Calculated properties

## Li<sub>2</sub>HgS<sub>2</sub> (C2/m, No. 12)
r2SCAN with spin–orbit coupling results
energy separation of the spin-split valence bands: 0.00 meV
coefficient α of the SOC-induced valence-band spin splitting: 0.00 eV Å
spin splitting of the conduction band: 0.00 meV
spin-splitting strength α in the conduction band: 0.00 eV Å

## ordered Rb<sub>0.5</sub>Li<sub>0.5</sub>YO<sub>2</sub> (Cmcm, No. 63)
r2SCAN with spin–orbit coupling results
energy separation of the spin-split valence bands: 0.00 meV
coefficient α of the SOC-induced valence-band spin splitting: 0.00 eV Å
spin splitting of the conduction band: 0.00 meV
spin-splitting strength α in the conduction band: 0.00 eV Å

## YBS<sub>3</sub>O<sub>12</sub> (C2/c, No. 15)
r2SCAN with spin–orbit coupling results
energy separation of the spin-split valence bands: 0.00 meV
coefficient α of the SOC-induced valence-band spin splitting: 0.00 eV Å
spin splitting of the conduction band: 0.00 meV
spin-splitting strength α in the conduction band: 0.00 eV Å

## C<sub>3</sub>H<sub>7</sub>N<sub>3</sub>O<sub>4</sub>S (P2<sub>1</sub>/c, No. 14)
r2SCAN with spin–orbit coupling results
energy separation of the spin-split valence bands: 0.00 meV
coefficient α of the SOC-induced valence-band spin splitting: 0.00 eV Å
spin splitting of the conduction band: 0.00 meV
spin-splitting strength α in the conduction band: 0.00 eV Å

## Sr<sub>3</sub>SiAs<sub>4</sub> (Pnma, No. 62)
r2SCAN with spin–orbit coupling results
energy separation of the spin-split valence bands: 0.00 meV
coefficient α of the SOC-induced valence-band spin splitting: 0.00 eV Å
spin splitting of the conduction band: 0.00 meV
spin-splitting strength α in the conduction band: 0.00 eV Å

## C<sub>24</sub>H<sub>20</sub>AsI (I-4, No. 82)
r2SCAN with spin–orbit coupling results
energy separation of the spin-split valence bands: 0.00 meV
spin splitting of the conduction band: 0.00 meV

## C<sub>2</sub>H<sub>4</sub>O (P2<sub>1</sub>/c, No. 14)
r2SCAN with spin–orbit coupling results
energy separation of the spin-split valence bands: 0.00 meV
coefficient α of the SOC-induced valence-band spin splitting: 0.00 eV Å
spin splitting of the conduction band: 0.00 meV
spin-splitting strength α in the conduction band: 0.00 eV Å

## C<sub>14</sub>H<sub>12</sub>CdN<sub>4</sub>O<sub>5</sub>S<sub>2</sub> (C2/c, No. 15)
r2SCAN with spin–orbit coupling results
energy separation of the spin-split valence bands: 0.00 meV
coefficient α of the SOC-induced valence-band spin splitting: 0.00 eV Å
spin splitting of the conduction band: 0.00 meV
spin-splitting strength α in the conduction band: 0.00 eV Å

## ScPaTe<sub>4</sub> (P2/m, No. 10)
r2SCAN with spin–orbit coupling results
energy separation of the spin-split valence bands: 0.00 meV
coefficient α of the SOC-induced valence-band spin splitting: 0.00 eV Å
spin splitting of the conduction band: 0.00 meV
spin-splitting strength α in the conduction band: 0.00 eV Å

## C14H14AgN5O2 (P2/c)
r2SCAN with spin–orbit coupling results
energy separation of the spin-split valence bands: 0.00 meV
coefficient α of the SOC-induced valence-band spin splitting: 0.00 eV Å
spin splitting of the conduction band: 0.00 meV
spin-splitting strength α in the conduction band: 0.00 eV Å

## Ca<sub>2</sub>PtO<sub>4</sub> (Pbam, No. 55)
r2SCAN with spin–orbit coupling results
energy separation of the spin-split valence bands: 0.00 meV
coefficient α of the SOC-induced valence-band spin splitting: 0.00 eV Å
spin splitting of the conduction band: 0.00 meV
spin-splitting strength α in the conduction band: 0.00 eV Å

## matlockite-type BiOI
r2SCAN with spin–orbit coupling results
energy separation of the spin-split valence bands: 0.00 meV
coefficient α of the SOC-induced valence-band spin splitting: 0.00 eV Å
spin splitting of the conduction band: 0.00 meV
spin-splitting strength α in the conduction band: 0.00 eV Å